clean Ru(0001), reaction Ru(EtCp)2 → C14H17Ru* + H* (by C-H scission; Ru(EtCp)2 = bis(ethylcyclopentadienyl)ruthenium) at a full inhibitor layer of pentanenitrile (bound by BuCN → C5H8N* + ½ H2; 2.5 per nm²), less one molecule per cell,, 1.57 nm² surface unit cell by r2SCAN+rVV10 => q_Bader of the reacting Ru atom at the transition state 0.11 e, q_Bader of the reacting C atom at the transition state -0.33 e, q_Bader of the reacting H atom at the transition state -0.03 e